Pd4CuAg [P-3m1], (0001) surface
functional: r²SCAN
surface energy σ: 1.33 J/m2

SrCaMgTeO6 [Pc], (10-2) surface
functional: r²SCAN
surface energy σ: 1.44 J/m2

HfGe8Si3Se24 [P1], (10-1) surface
functional: r²SCAN+rVV10
remark: may be polar
surface energy σ: 0.58 J/m2

Zr$_{4}$C$_{2}$O$_{3}$(0001) [#166]
functional: r²SCAN
surface energy σ: 0.35 J/m2

Bi$_{4}$O$_{7}$(110) [#2]
functional: r²SCAN
surface energy σ: 0.46 J/m2

AlSi$_{2}$C$_{2}$N(11$\bar{2}$0) [#156]
functional: r²SCAN
surface energy σ: 2.91 J/m2

HfNi3 [I4/mmm], (112) surface, no spin
functional: r²SCAN
surface energy σ: 2.48 J/m2

Pt$_{2}$Ge(11$\bar{2}$2) [#194]
functional: r²SCAN
remark: perhaps lowered by a distortion
surface energy σ: 1.34 J/m2

RbTcO$_{4}$(111) [#60]
functional: r²SCAN+rVV10
surface energy σ: 0.22 J/m2

ScInTiO5 [Pnma], (102) surface
functional: r²SCAN
surface energy σ: 0.97 J/m2

K$_{2}$TiO$_{2}$(O$_{2}$) [#15], (20$\bar{1}$)-oriented surface
functional: r²SCAN
surface energy σ: 0.49 J/m2

NaCaSbO4 [Pnma], (112) surface
functional: r²SCAN
surface energy σ: 0.98 J/m2